Simulation summary

We ran r²SCAN on the (100) surface of LiBGeO4 [I-4] (d_slab = 6.8 Å) and found that its γ_surf is 1.40 J m-2.
When the (11-20) surface of ordered Mg0.5Zn0.5Te [P3m1] (d_slab = 4.5 Å) is calculated with PET-OMAD-S+D3(BJ) (machine-learned potential), the γ_surf is 0.47 J m-2.
When the (001) surface of ordered Zr0.5Hf0.5O2 [P2/c] (d_slab = 10.6 Å) is calculated with PET-OMat-S+D3(BJ) (machine-learned potential), the γ_surf is 1.41 J m-2.
We ran LAK on the (001) surface of AlPO4 [P21] (d_slab = 13.5 Å) (remark: doubtful: it includes the strain energy of another functional's geometry) and found that its γ_surf is 1.05 J m-2.
When the (10-10) surface of cinnabar-type HgSe [P3121] (d_slab = 13.5 Å) is calculated with LDA (remark: doubtful: it includes the strain energy of another functional's geometry), the γ_surf is 0.38 J m-2.
We ran PBE on the (110) surface of TiGeSi [F222] (4.3 Å film) and found that its γ_surf is 1.64 J m-2.
When the (11-20) surface of ZnSnCTe [R3m] (d_slab = 3.8 Å) is calculated with PET-MAD-S 1.6 (machine-learned potential), the γ_surf is 0.22 J m-2.
We ran SevenNet-l3i5 (machine-learned potential) on the (110) surface of intermetallic Ta3MoCo2 [Fmm2] (d_slab = 8.5 Å) and found that its γ_surf is 2.19 J m-2.